First-principles data

| Formula | Space group | System | Theory | Remark | Highest zone-center phonon [cm-1] |
|---|---|---|---|---|---|
| C4H4N6S2 | C2/c | at 2 GPa | rVV10 | without LO-TO splitting | 3183 |
| trigonal Hf1 N2 O8 Pb1 | P-3 | - | MACE-MPA-0 (machine-learned potential) | without LO-TO splitting | 961 |
| tetragonal Au8 Ti1 | I4/mmm | - | EAM (force field) | without LO-TO splitting | 190 |
| rhombohedral La1 Li1 Te2 | R-3m | - | GGA-PBEsol | without LO-TO splitting | 201 |
| cubic Be3 Mg1 Se4 | P-43m | - | GGA-PBEsol | without LO-TO splitting | 540 |
| AgZn2InSe4 | Pm | - | r²SCAN | without LO-TO splitting | 233 |
| triclinic C6H6N2O2Te | P-1 | at 0.5 GPa | rVV10 | without LO-TO splitting | 3331 |
| tetragonal As1 Pt5 Sc1 | P4/mmm | - | HSE | without LO-TO splitting | 272 |
| Ir3Ni3Cu | Cm | - | SevenNet-l3i5 (machine-learned potential) | without LO-TO splitting | 255 |
| hexagonal SrGa2 (strontium digallide) | P6/mmm | +4.5% uniaxial strain along [1-100], other dimensions held | r²SCAN | without LO-TO splitting | 206 |
| Ba3GeTe4 | P4/mmm | - | GGA-PBEsol | without LO-TO splitting | 147 |
| Mg3Ni2In2 | R-3m | - | MACE-MPA-0 (machine-learned potential) | without LO-TO splitting | 280 |
| PuOs2Sn2 | I4/mmm | - | GGA-PBEsol | without LO-TO splitting | 234 |
| rhombohedral C4 Nb2 W1 Zr1 | R3m | - | PET-OMAD-S (machine-learned potential) | without LO-TO splitting | 681 |
| tetragonal Al1 Cu6 Ni1 | P4/mmm | - | MACE-MPA-0 (machine-learned potential) | without LO-TO splitting | 282 |
| orthorhombic Cl3 In2 Na1 | Immm | - | GGA-PBEsol | without LO-TO splitting | 176 |